DFT results

formula & space group & theory & density [g/cm3] & energy relative to competing phases [meV/atom] & cohesive energy Ec [eV per atom] \\
\hline
Al2Hg2Sb2SeTe & Cmm2 & r2SCAN meta-GGA & 6.08 & 119 & 2.50 \\